PET-OMat-S (machine-learned potential) run on Mg2Ag3In3 (P-6m2, #187), +2.4% biaxial strain in the (0001) plane, other dimensions held finished: energy difference ΔE with respect to the unstrained lattice = 6.798 meV/atom, mean in-plane stress (negative in compression) = 2.086 GPa
LDA run on La3ScGe3 (P-6m2, #187), at 3 GPa finished: computed E_gap = 0.00 eV
rVV10 run on trigonal GST147, +1.2% biaxial strain in the (0001) plane finished: frequency of the lowest Γ-point optical mode (negative values denote imaginary frequencies) = -33.81 cm^-1
GGA-PBE run on Sm4Ni9Ge2Si3 (R-3m, #166) finished: lattice parameter along the a axis = 5.292 Å, lattice parameter c = 34.09 Å